DFT results

Compound, Space group, System, Method, Result
SrB2S4, P21/c, -, r²SCAN, conduction-band density of states effective mass 1.87 m0; hole density-of-states effective mass 2.43 m0; minimum CB to CB+1 separation ΔE_min around the CBM 0.00 eV; m*_e along the lightest axis 1.36 m0; m*_e along the heaviest axis 2.27 m0; absolute CBM offset between spin channels 0.00 eV
monoclinic Ta2V2C3, C2/m, (101) surface, r²SCAN, E_vac − E_F 3.60 eV
hexagonal ordered Hf0.5Ti0.5Pd3, P63/mmc, -, r²SCAN, ρ 11.74 g/cm^3; energy relative to competing phases 12 meV per atom; E_coh per atom 5.21 eV per atom; density of states at the Fermi energy 0.21 per eV per atom
hexagonal Fe3InGe2, P6/mmm, -, r²SCAN, formation energy E_f of the most favorable swap defect between two different elements 0.48 eV